DFT results

crystal & symmetry & case & theory & remark & result \\
\hline
AlAs & F-43m & in tension along [100], other stresses relaxed & r²SCAN & - & distance between the Al-As neighbours that the load stretches most (at 12.5% tensile strain) 2.515 Å; distance between the Al-As neighbours that the load stretches most (at 15% tensile strain) 2.531 Å; distance between the Al-As neighbours that the load stretches most (at 17.5% tensile strain) 2.548 Å; distance between the Al-As neighbours that the load stretches most (at 20% tensile strain) 2.568 Å; distance between the Al-As neighbours that the load stretches most (at 22.5% tensile strain) 2.588 Å; distance between the Al-As neighbours that the load stretches most (at 25% tensile strain) 2.610 Å \\
gas-phase dissociative electron attachment e⁻ + SiMe(NEt2) → SiMe + NEt2⁻ & - & - & r2SCAN-D4//ωB97X-D3(BJ) & not checked against measurements & thermochemical threshold energy at 0 K 3.12 eV \\
thermal ALD of RhAl on Al/Rh-terminated RhAl(110) from Rh(Me-amd)(CO)2, then Al(CH3)3, then H2 & - & doses: 10 Pa for 2 s then 100 Pa for 10 s then 100 Pa for 10 s, with 5 s purges, Me-amd: N,N'-dimethylacetamidinate & a mean-field microkinetic model on r2SCAN+rVV10//rev-vdW-DF2 (worse than guessing on published processes) & this model missed its lab check; growth from the precursor alone may be false; the precursor already loosens a ligand as it lands; the model has no sink for the precursor's carbon, so any that stays limits growth; unlimited, CVD-like growth from an endless supply of gas, off the film's composition, with solid C favoured & net Al growth per cycle (100 °C) 0.00 atoms/nm²; net Rh growth per cycle (100 °C) 1.2 atoms/nm²; net Al growth per cycle (200 °C) 0.023 atoms/nm²; net Rh growth per cycle (200 °C) 360 atoms/nm²; net Al growth per cycle (300 °C) 10 atoms/nm²; net Rh growth per cycle (300 °C) 38000 atoms/nm² \\
the gas-phase reaction AuCl → Au + Cl & - & - & r2SCAN-D4//PBE0-D3(BJ) & not checked against measurements & bond dissociation enthalpy at 298 K 299.8 kJ/mol \\
monoclinic HfO₂ & P2₁/c & Coᵢ defect, in the lowest form on its migration path & PBEsol & a rival form or path lies close; the supercell may bias an open shell's anisotropy; not checked against measurements & lowest principal value of the elastic dipole (positive if it expands the crystal) (charge +2, Fermi level at the valence band top) 0.6 eV; middle principal value of the elastic dipole (positive if it expands the crystal) (charge +2, Fermi level at the valence band top) 6.2 eV; highest principal value of the elastic dipole (positive if it expands the crystal) (charge +2, Fermi level at the valence band top) 10.7 eV \\
low-density amorphous InGaZnO₄ (5.24 g/cm³) & - & O atom (bonded to 1 In, 1 Ga and 1 Zn; 3.06 Å from the defect) at an O vacancy holding one H (charge +1; as H on metal; the missing O was bonded to 2 In and 2 Zn; nearest metals In at 2.0 Å, Zn at 2.2 Å, In at 2.2 Å, Zn at 2.3 Å and Ga at 3.4 Å) & r²SCAN & such values missed their lab check; a learned potential made the glass & quadrupole coupling C_Q of ¹⁷O 4.68 MHz; field-gradient asymmetry η 0.64 \\
aqueous conversion of [Fe(CN)(H2O)5]²⁺ (octahedral, sextet, ligand bound by 1 C) to [Fe(HCN)(OH)(H2O)4]²⁺ (octahedral, sextet, ligand bound by 1 N, protonated at C) & - & balanced by liquid water; ligand, in any protonation state: cyanide & ωB97M-V/SMD//B3LYP-D4 with no outer waters & not checked against measurements & standard Gibbs energy change at 25 °C -12.8 kJ/mol \\
RuHCl3(a) + H(a) → RuCl3(a) + H2(a) on RuAl(100) (Al-terminated) & - & - & RPBE//rev-vdW-DF2 & this method puts whole depositions too far uphill; a bond is so stretched that an adsorbate may be little more than its pieces & reaction energy (each species adsorbed separately) 1.00 eV \\
SiH₄ on α-cristobalite SiO₂(101) with 4.9 Cl/nm² & - & coverage 0.61 per nm², intact & ωB97M-V//r2SCAN+rVV10 & not checked against measurements & adsorption energy (negative if bound) -0.26 eV \\
C & Fd-3m & in compression along [110], other stresses relaxed & RPBE & - & true compressive stress (at 12% compressive strain) 191.7 GPa; true compressive stress (at 14% compressive strain) 237.5 GPa; true compressive stress (at 16% compressive strain) 288.2 GPa; true compressive stress (at 18% compressive strain) 343.5 GPa; true compressive stress (at 20% compressive strain) 399.1 GPa; true compressive stress (at 22% compressive strain) 435.6 GPa \\
gaseous Ge(dmamp)⁻ & - & triplet, rearranged, anion of: (1-dimethylamino-2-methyl-2-propoxo)germanium & ωB97X-D3(BJ) & - & zero-point energy 5.412 eV \\
bare Ru(0001) surface & - & reaction AlMe3 → AlMe2* + Me* (AlMe3 = trimethylaluminium) at a full inhibitor layer of acetic acid (bound by AcOH → C2H3O2* + ½ H2; 7.6 per nm²), less one molecule per cell,, 1.57 nm² cell, gas at 10 Pa & transition-state theory on optB88-vdW//r2SCAN+rVV10 & not checked against measurements; from a constrained structure, not a true saddle; the top may be a constrained point on the way into the layer; with estimated vibrations & Arrhenius activation energy of the reaction from the adsorbed state (250 °C) 0.46 eV; log10 of the rate constant of the reaction from the adsorbed state in s⁻¹ (250 °C) 8.7; log10 of the reverse rate constant in s⁻¹ (250 °C) 1.4; log10 of the forward rate per site in s⁻¹, ignoring the reverse reaction (250 °C) 2.1 \\
Ge & Fd-3m & interstitial Ge at the 30° Shockley partial, Burgers vector 1/6⟨112⟩, line along ⟨110⟩, glide plane (111), core structure: glide set, with its core atoms paired along the line, one defect per 16.1 Å of line & r²SCAN & not checked against measurements & transition level above the bulk valence band (+2/0, in the bulk) 0.17 eV \\
MeCHO adsorbed on TiN(111), with a full layer of NH in the places of the next N & - & coverage 1.08 per nm², intact & r2SCAN+rVV10 & an idealized termination & net Bader charge on the adsorbate -0.02 e; work function change on adsorption 0.08 eV \\
intralayer W interstitial in free-standing monolayer 2H-WS₂ & - & - & HSE06 & the same atoms are lower as another defect; not checked against measurements & binding energy of the free neutral atom to the sheet (positive if bound) 1.76 eV \\
(110)-oriented silicon with hydrogen surface termination outside the reaction site & - & band of the scissor of NH2 bonded to Si (one mode per cell) at the reacting site after the step NH3(g) → NH2* + H* (at two bonded surface atoms (bare Si and bare Si)), 1.3 nm² cell & PBEsol & the product may have lower forms & harmonic wavenumber 1496 cm-1 \\